Calculated properties

amorphous GeS2, reaction S-S + HCl → S-Cl + H-S of one molecule with one S-S bond, at one 2.06 Å bond picked for a low product, with the attacked S bonded to 1 S and 1 Ge, and the leaving S to 1 S and 1 Ge at an angle of 114° to the bond, before the molecule comes / r2SCAN+rVV10 (remark: a learned potential made the glass) / Bader charge on the attacked S atom -0.30 e / Bader charge on the leaving S atom -0.30 e